Relaxed structures from a DFT study of N2 adsorbed on bare Al(111)

They can include metastable forms and reference structures, such as a clean host or a free molecule. Learned potentials proposed many of the starting structures, and made any amorphous part.

A slab (Al64N2), relaxed in r2SCAN+rVV10 with the first 32 atoms held:
66
Lattice="11.281 0 0 -5.6405 9.7697 0 0 0 24" pbc="T T F"
Al 0 1.628 5
Al 2.82 1.628 5
Al 5.641 1.628 5
Al 8.461 1.628 5
Al -1.41 4.071 5
Al 1.41 4.071 5
Al 4.23 4.071 5
Al 7.051 4.071 5
Al -2.82 6.513 5
Al 0 6.513 5
Al 2.82 6.513 5
Al 5.641 6.513 5
Al -4.23 8.956 5
Al -1.41 8.956 5
Al 1.41 8.956 5
Al 4.23 8.956 5
Al 1.41 0.814 7.303
Al 4.23 0.814 7.303
Al 7.051 0.814 7.303
Al 9.871 0.814 7.303
Al 0 3.257 7.303
Al 2.82 3.257 7.303
Al 5.641 3.257 7.303
Al 8.461 3.257 7.303
Al -1.41 5.699 7.303
Al 1.41 5.699 7.303
Al 4.23 5.699 7.303
Al 7.051 5.699 7.303
Al -2.82 8.141 7.303
Al 0 8.141 7.303
Al 2.82 8.141 7.303
Al 5.641 8.141 7.303
Al 2.806 0.009 9.623
Al 5.627 0.009 9.616
Al 8.45 0.008 9.619
Al 11.269 0.007 9.623
Al 1.397 2.45 9.624
Al 4.216 2.451 9.624
Al 7.038 2.451 9.623
Al 9.859 2.45 9.623
Al -0.013 4.892 9.623
Al 2.808 4.892 9.624
Al 5.627 4.893 9.624
Al 8.447 4.893 9.623
Al -1.424 7.334 9.621
Al 1.398 7.333 9.619
Al 4.218 7.334 9.623
Al 7.037 7.335 9.624
Al 5.622 1.639 11.949
Al -0.018 6.525 11.949
Al -1.43 8.967 11.944
Al 1.394 8.966 11.936
Al -0.018 1.639 11.954
Al 2.801 1.639 11.956
Al 8.443 1.639 11.951
Al -1.429 4.082 11.951
Al 1.392 4.082 11.954
Al 4.212 4.082 11.955
Al 7.032 4.081 11.953
Al -2.839 6.524 11.953
Al 2.802 6.524 11.953
Al 5.622 6.524 11.955
Al -4.249 8.966 11.954
Al 4.213 8.966 11.952
N 0.784 9.042 15.619
N -0.248 9.266 15.901

A slab (Al64N2), relaxed in r2SCAN+rVV10 with the first 32 atoms held:
66
Lattice="11.281 0 0 -5.6405 9.7697 0 0 0 24" pbc="T T F"
Al 0 1.628 5
Al 2.82 1.628 5
Al 5.641 1.628 5
Al 8.461 1.628 5
Al -1.41 4.071 5
Al 1.41 4.071 5
Al 4.23 4.071 5
Al 7.051 4.071 5
Al -2.82 6.513 5
Al 0 6.513 5
Al 2.82 6.513 5
Al 5.641 6.513 5
Al -4.23 8.956 5
Al -1.41 8.956 5
Al 1.41 8.956 5
Al 4.23 8.956 5
Al 1.41 0.814 7.303
Al 4.23 0.814 7.303
Al 7.051 0.814 7.303
Al 9.871 0.814 7.303
Al 0 3.257 7.303
Al 2.82 3.257 7.303
Al 5.641 3.257 7.303
Al 8.461 3.257 7.303
Al -1.41 5.699 7.303
Al 1.41 5.699 7.303
Al 4.23 5.699 7.303
Al 7.051 5.699 7.303
Al -2.82 8.141 7.303
Al 0 8.141 7.303
Al 2.82 8.141 7.303
Al 5.641 8.141 7.303
Al 2.807 0.007 9.624
Al 5.626 0.009 9.622
Al 8.447 0.009 9.618
Al 11.27 0.008 9.621
Al 1.397 2.45 9.623
Al 4.217 2.45 9.624
Al 7.037 2.451 9.624
Al 9.858 2.451 9.623
Al -0.014 4.892 9.623
Al 2.808 4.891 9.622
Al 5.628 4.892 9.624
Al 8.447 4.893 9.624
Al -1.424 7.335 9.624
Al 1.395 7.334 9.618
Al 4.219 7.334 9.618
Al 7.038 7.335 9.624
Al 2.802 6.523 11.941
Al 1.391 8.967 11.943
Al 4.213 8.966 11.941
Al -0.018 1.639 11.951
Al 2.801 1.639 11.954
Al 5.622 1.639 11.954
Al 8.442 1.639 11.952
Al -1.429 4.082 11.953
Al 1.392 4.081 11.951
Al 4.212 4.082 11.954
Al 7.032 4.082 11.955
Al -2.839 6.524 11.955
Al -0.019 6.524 11.952
Al 5.622 6.524 11.955
Al -4.249 8.966 11.954
Al -1.429 8.966 11.954
N 2.312 8.476 15.745
N 3.259 7.931 15.787

A slab (Al64N2), relaxed in r2SCAN+rVV10 with the first 32 atoms held:
66
Lattice="11.281 0 0 -5.6405 9.7697 0 0 0 24" pbc="T T F"
Al 0 1.628 5
Al 2.82 1.628 5
Al 5.641 1.628 5
Al 8.461 1.628 5
Al -1.41 4.071 5
Al 1.41 4.071 5
Al 4.23 4.071 5
Al 7.051 4.071 5
Al -2.82 6.513 5
Al 0 6.513 5
Al 2.82 6.513 5
Al 5.641 6.513 5
Al -4.23 8.956 5
Al -1.41 8.956 5
Al 1.41 8.956 5
Al 4.23 8.956 5
Al 1.41 0.814 7.303
Al 4.23 0.814 7.303
Al 7.051 0.814 7.303
Al 9.871 0.814 7.303
Al 0 3.257 7.303
Al 2.82 3.257 7.303
Al 5.641 3.257 7.303
Al 8.461 3.257 7.303
Al -1.41 5.699 7.303
Al 1.41 5.699 7.303
Al 4.23 5.699 7.303
Al 7.051 5.699 7.303
Al -2.82 8.141 7.303
Al 0 8.141 7.303
Al 2.82 8.141 7.303
Al 5.641 8.141 7.303
Al 8.496 0.014 9.591
Al -1.39 2.435 9.605
Al 4.2 2.44 9.611
Al 7.045 2.44 9.606
Al 1.385 2.45 9.62
Al 0.006 4.898 9.619
Al 2.779 4.899 9.617
Al 5.597 4.89 9.604
Al 8.45 4.859 9.56
Al -1.413 7.308 9.609
Al 1.385 7.322 9.631
Al 4.201 7.341 9.62
Al 7.031 7.339 9.614
Al -5.616 9.758 9.644
Al -2.832 9.756 9.633
Al 0.013 9.765 9.597
Al 2.789 1.704 11.923
Al 5.683 1.708 11.928
Al 8.527 1.676 11.92
Al 6.971 4.009 11.924
Al -1.402 4.081 11.905
Al 4.162 4.104 11.915
Al -3.013 6.258 11.873
Al 5.528 6.507 11.883
Al 1.554 9.062 11.873
Al -1.327 9.242 11.929
Al 0.039 1.633 11.964
Al 1.361 4.123 11.973
Al 2.73 6.573 11.987
Al 4.309 8.98 11.963
Al -0.115 6.593 12.149
Al -4.084 8.894 12.129
N -2.673 7.812 12.8
N -1.215 7.833 13.081

A slab (Al64N2), relaxed in rev-vdW-DF2 with the first 32 atoms held:
66
Lattice="11.4311 0 0 -5.7155 9.8996 0 0 0 24.3192" pbc="T T F"
Al 0 1.65 5.066
Al 2.857 1.65 5.066
Al 5.716 1.65 5.066
Al 8.573 1.65 5.066
Al -1.429 4.125 5.066
Al 1.429 4.125 5.066
Al 4.286 4.125 5.066
Al 7.145 4.125 5.066
Al -2.857 6.6 5.066
Al 0 6.6 5.066
Al 2.857 6.6 5.066
Al 5.716 6.6 5.066
Al -4.286 9.075 5.066
Al -1.429 9.075 5.066
Al 1.429 9.075 5.066
Al 4.286 9.075 5.066
Al 1.429 0.825 7.4
Al 4.286 0.825 7.4
Al 7.145 0.825 7.4
Al 10.002 0.825 7.4
Al 0 3.3 7.4
Al 2.858 3.3 7.4
Al 5.716 3.3 7.4
Al 8.573 3.3 7.4
Al -1.429 5.775 7.4
Al 1.429 5.775 7.4
Al 4.286 5.775 7.4
Al 7.145 5.775 7.4
Al -2.857 8.249 7.4
Al 0 8.249 7.4
Al 2.858 8.249 7.4
Al 5.716 8.249 7.4
Al 7.154 2.466 9.747
Al -2.848 4.944 9.739
Al 5.721 4.946 9.75
Al -1.417 7.421 9.748
Al -1.417 2.466 9.751
Al 1.439 2.469 9.755
Al 4.294 2.47 9.752
Al 0.013 4.944 9.752
Al 2.867 4.944 9.756
Al -4.28 7.422 9.75
Al 1.44 7.419 9.755
Al 4.295 7.42 9.756
Al -5.706 9.894 9.755
Al -2.85 9.895 9.753
Al 0.01 9.894 9.75
Al 2.868 9.893 9.755
Al 0.022 1.637 12.129
Al 2.879 1.637 12.126
Al 5.736 1.637 12.117
Al 8.596 1.637 12.122
Al -1.405 4.111 12.106
Al 1.451 4.112 12.129
Al 4.308 4.112 12.125
Al 7.164 4.111 12.1
Al -2.836 6.589 12.102
Al 0.023 6.587 12.123
Al 2.88 6.587 12.13
Al 5.738 6.587 12.124
Al -4.265 9.063 12.125
Al -1.407 9.063 12.118
Al 1.451 9.062 12.123
Al 4.309 9.062 12.129
N 8.155 4.508 15.92
N -2.711 5.453 15.916

A slab (Al64N2), relaxed in vdW-DF2 with the first 32 atoms held:
66
Lattice="11.5698 0 0 -5.7849 10.0198 0 0 0 24.6144" pbc="T T F"
Al 0 1.67 5.128
Al 2.892 1.67 5.128
Al 5.785 1.67 5.128
Al 8.678 1.67 5.128
Al -1.446 4.175 5.128
Al 1.446 4.175 5.128
Al 4.338 4.175 5.128
Al 7.231 4.175 5.128
Al -2.892 6.68 5.128
Al 0 6.68 5.128
Al 2.892 6.68 5.128
Al 5.785 6.68 5.128
Al -4.338 9.185 5.128
Al -1.446 9.185 5.128
Al 1.446 9.185 5.128
Al 4.338 9.185 5.128
Al 1.446 0.835 7.49
Al 4.338 0.835 7.49
Al 7.231 0.835 7.49
Al 10.124 0.835 7.49
Al 0 3.34 7.49
Al 2.892 3.34 7.49
Al 5.785 3.34 7.49
Al 8.678 3.34 7.49
Al -1.446 5.845 7.49
Al 1.446 5.845 7.49
Al 4.338 5.845 7.49
Al 7.231 5.845 7.49
Al -2.892 8.349 7.49
Al 0 8.349 7.49
Al 2.892 8.349 7.49
Al 5.785 8.349 7.49
Al -1.419 2.488 9.872
Al 1.47 2.491 9.875
Al 4.358 2.492 9.87
Al 7.255 2.486 9.861
Al -2.866 4.996 9.853
Al 0.028 4.996 9.873
Al 2.914 4.997 9.876
Al 5.802 4.998 9.863
Al -4.319 7.506 9.866
Al -1.419 7.503 9.865
Al 1.472 7.501 9.875
Al 4.36 7.502 9.876
Al -5.762 10.007 9.876
Al -2.871 10.008 9.87
Al 0.024 10.005 9.868
Al 2.918 10.004 9.875
Al 7.268 4.149 12.239
Al -2.852 6.66 12.249
Al 0.041 1.647 12.291
Al 2.932 1.647 12.284
Al 5.824 1.646 12.27
Al 8.718 1.646 12.281
Al -1.405 4.151 12.267
Al 1.486 4.151 12.291
Al 4.378 4.151 12.281
Al 0.041 6.657 12.283
Al 2.934 6.656 12.292
Al 5.826 6.656 12.277
Al -4.298 9.162 12.283
Al -1.407 9.163 12.272
Al 1.486 9.162 12.283
Al 4.38 9.161 12.292
N 7.835 4.613 16.009
N -3.147 5.53 16.169
